## Ga2SiO5 in P-1, temperature: 600, mass of: Ga, mass: 52.0
Boltzmann equation in PET-MAD, on a structure that the potential relaxed and DFT didn't, with Ga's mass set to 52 results
average lattice thermal conductivity at 600 K from the Boltzmann transport equation (machine-learned potential, mass of one element changed): 4.01 W/m-K
largest eigenvalue of the κl tensor at 600 K (Peierls–Boltzmann equation, machine-learned force field, mass of one species rescaled): 4.46 W/m-K
smallest principal value of the MLIP-based BTE lattice thermal conductivity tensor at 600 K with the mass of one element artificially altered: 3.63 W/m-K
ratio of κph along the most conductive direction to that along the least conductive at 600 K with one element assigned a different mass (Boltzmann transport, ML force field): 1.23
MLIP-BTE mean phonon thermal conductivity κph at 600 K with no isotopic disorder and the atomic mass of one element replaced: 4.01 W/m-K
mean relative phonon linewidth at 600 K (BTE, machine-learning potential, one element's mass changed): 3.67 %